CsP2RbSn2 (Pmc21) by r2SCAN meta-GGA -> G-modulus 12 GPa, E-modulus 30 GPa
B2 RhSc, (110) facet by r2SCAN meta-GGA -> E_surf 1.83 J m⁻²
MgCdZn2Se4 (I-42m) by HSE06 hybrid DFT -> calculated band gap Eg 2.43 eV
BeCN2 (I-4m2) by r2SCAN meta-GGA -> formation energy per atom -0.54 eV atom⁻¹
IPd5Zn (P4/mmm) by r2SCAN meta-GGA -> G-modulus 32 GPa, E-modulus 88 GPa
As4Ge3Nb6Ni16 (R-3m), (10-17) facet, spin-restricted by r2SCAN meta-GGA -> E_surf 1.89 J m⁻²
Se2S6 (diselenium hexasulfide) (Fddd) by r²SCAN+rVV10 -> incompressibility 12 GPa
AgAsCa4Se2 (I4/mmm) by HSE06 hybrid DFT -> calculated band gap Eg 2.15 eV